DFT results

LDA run on BaSrSb2H2 in P1 finished: electronic DOS in a window of about ±0.4 eV centered on the Fermi energy = 0.114 states/eV per atom
r²SCAN run on TiIrCuAl in F-43m, neutral titanium-on-aluminum antisite defect (TiAl), calculated in a cell of 32 atoms finished: mean outward relaxation of the nearest neighbours around the defect = -0.006 Å, maximum host-atom displacement = 0.070 Å
vdW-DF3-opt1 run on LaYRuCu in F-43m finished: electronic DOS in a window of about ±0.2 eV centered on the Fermi energy = 0.682 states/eV per atom, average vF = 4.565 10⁵ m/s
vdW-DF-C09 run on Pd4GeSe8 in I-4m2 finished: electronic DOS in a window of about ±0.4 eV centered on the Fermi energy = 0.534 states/eV per atom
GGA-PBEsol run on MgLuAlO4 in R3m, neutral magnesium-on-aluminum antisite defect (MgAl), calculated in a cell of 28 atoms finished: computed largest energy gap near the Fermi level = 3.839 eV, computed energy gap between occupied and unoccupied states = 0.000 eV
r²SCAN run on Ti2WCo9 in R3m, neutral Ti-on-Co antisite (site 2 of 3), 36-atom cell, from the pure elements finished: ΔEf = -0.13 eV
HSEsol run on Mg2Rh3In (100) surface in Cmmm, d_slab = 11.0 Å finished: work function φ = 4.42 eV
HSE06 run on Pt4Ni3Sn (100) surface in I4/mmm, d_slab = 9.7 Å (remark: doubtful: the cells may be in different spin or electronic states, so their differences needn't come from the stated change) finished: net magnetic moment μ = 0.48 Bohr magnetons per atom
PET-OMAD-S (machine-learned potential) run on ScInAl4N6 in Cm finished: V/N = 11.9 Å³ per atom
HSE06 run on MnAg3S4 (100) surface in I-42m, d_slab = 8.4 Å finished: net magnetic moment μ = 0.25 Bohr magnetons per atom
HSE06 run on Ca4AuAgN2 in Amm2 (remark: doubtful: the gap is so narrow that the bands may be crossed or inverted) finished: computed smallest direct gap = 0.227 eV
HSE06 run on ordered Cs0.5Rb0.5Sn2Br5 in I422 finished: E_form = -1.16 eV atom⁻¹
r²SCAN run on Be8Se5O3 in Cm finished: mh* (harmonic average over directions) = 0.532 m0, median optical transition energy = 7.674 eV
MACE-MPA-0 (machine-learned potential) run on Pt9AlSn2 in P4/mmm, nickel dopant on a platinum site (NiPt) (site 3 of 4), 1 in every 36 substituted finished: ΔE_sub = 0.27 eV
r²SCAN+D3(BJ) run on Ta4Se7S in Pm (remark: doubtful: the cells may differ in a second way, such as a distortion that only some of them made, so their differences needn't come from the stated change) finished: electronic DOS in a window of about ±0.4 eV centered on the Fermi energy = 0.509 states/eV per atom, mixing energy relative to TaSe2 and TaS2 in the R3m structure = 0.397 meV per atom
r²SCAN run on MnFeNi2 in R3m (remark: doubtful) finished: E_form = 0.03 eV atom⁻¹